[SOGGA] RbKSrCr2O8 in R3m (remark: doubtful: the cell and its end members may not have kept one structure): formation energy referenced to the R-3m phases of K2SrCr2O8 and Rb2SrCr2O8 = 2.352 meV/atom
[HSE06 hybrid DFT] monoclinic Co2Ni4Pt3 (100) in C2/m, t_film = 10.4 Å (remark: doubtful: it includes the strain energy of another functional's geometry): surface energy σ = 1.81 J m⁻²
[r2SCAN meta-GGA] tetragonal AlCoIrTi in P4mm, neutral Ir vacancy (V_Ir), 32-site supercell: largest displacement of a host atom = 0.127 Å
[HISS] rhombohedral Ni3Sn2 (10-11) in R-3m, t_film = 13.2 Å: electron work function = 4.53 eV
[PBEsol+SOC] trigonal Al4Fe3Mn2 in P-3m1: magnetization M = 0.71 μB/atom
[r2SCAN+SOC] monoclinic Ru6Si5Zn in C2/m, neutral Zn antisite on the Si site (Zn_Si) (site 2 of 3), 24-site supercell: mean density of states in a window of roughly ±0.4 eV centred on E_F = 0.435 states/eV per atom
[rVV10] cubic MgPd2Zr (110) in Fm-3m, t_film = 9.2 Å (remark: doubtful: it includes the strain energy of another functional's geometry): surface energy σ = 1.49 J m⁻²
[mBEEF] NaLa2TlTe4 in P2/m, Cd substituting for Tl, 1 in 4 (remark: doubtful): M_tot per cell = 0.999 μB